First-principles data

compound, system, method, shortest adsorbate-surface H(ads)···C(surf) contact (non-bonded) [Å]
Si(OEt)4 adsorbed on a free sheet of graphene, "not dissociated, surface concentration 0.77E14 cm-2", r2SCAN+rVV10, 2.79